Formula & Symmetry & Method & Result \\
\hline
Y10Ge3Se7 & C2/m & r²SCAN & occupied Se 4p band centre relative to E_F -4.93 eV \\
La3Pd8Cu & #160 & r²SCAN & L* 77; CIELAB a* (+ red, − green) -1; CIELAB b* (+ yellow, − blue) 2; C*_ab 2 \\
LiMgHgBi & #216 & r²SCAN & band-gap shift per unit pressure -32.2 meV/GPa; calculated band-gap deformation potential dE_g/d ln V 1.29 eV; calculated dE_g^dir/d ln V 1.29 eV; bulk modulus (K) 40.1 GPa \\
Sr8Pt2In & C2/m & r²SCAN & 450 nm reflectance 43 %; 550 nm reflectance 51 %; 633 nm reflectance 57 %; 650 nm reflectance 58 % \\
Ba9Sb3N2 & #164 & r²SCAN+rVV10 & average volume per atom 35 A^3/atom \\
Zr13Pt2 & #2 & r²SCAN & Zr 4d partial density of states at the Fermi level per eV per Zr atom 0.93; Pt 5d partial density of states at the Fermi level per eV per Pt atom 0.23 \\
MnFe3 & Imm2 & r²SCAN & ε″ (interband, 0.5 eV) 37; ε″ (interband, 0.75 eV) 19; ε″ (interband, 1 eV) 19; ε″ (interband, 1.25 eV) 17; ε″ (interband, 1.5 eV) 18; ε″ (interband, 2 eV) 17 \\
Rb2TlBi & P21/m & r²SCAN+rVV10 & average electron effective mass 0.19 m₀ \\
Li5NpS6 & #12 & r²SCAN & average volume per atom 18 A^3/atom \\
La2CoZnN & #123 & r²SCAN & real part of the dielectric constant at a wavelength of 633 nm -3.5; imaginary relative permittivity (2nk) at 633 nm 17 \\
Nb2CoP & #11 & r²SCAN & stiffness matrix element C44 151 GPa; stiffness matrix element C55 113 GPa; stiffness matrix element C66 130 GPa; stiffness matrix element C15 -0.9 GPa; stiffness matrix element C25 4.2 GPa; stiffness matrix element C35 -24.0 GPa \\
Li2Sr3Zn2P4 & #164 & r²SCAN & in-plane (ab) electron effective mass 0.14 m₀; effective mass of electrons along the crystallographic c axis 4.7 m₀ \\
Y6Si2PSe3 & #12 & r²SCAN & average Y Bader charge 1.77 e; average Si Bader charge -2.11 e; average P Bader charge -1.97 e; average Se Bader charge -1.48 e \\
BaMg2AuIn & #107 & r²SCAN & nearest-neighbour Mg–Au distance 2.80 Å; nearest-neighbour Au–In distance 2.88 Å; nearest-neighbour Ba–In distance 3.61 Å \\
MnPd6Pt2 & #12 & r²SCAN & average Mn Bader charge 1.04 e; average Pd Bader charge -0.04 e; average Pt Bader charge -0.39 e \\
C16H24Br4N2Zn & #1 & r²SCAN+rVV10 & C 2p electron count per atom (filled states) 2.8; VBM-referenced center of mass of the occupied C 2p partial DOS -4.68 eV; Br 4p electron count per atom (filled states) 5.7; VBM-referenced center of mass of the occupied Br 4p partial DOS -0.68 eV \\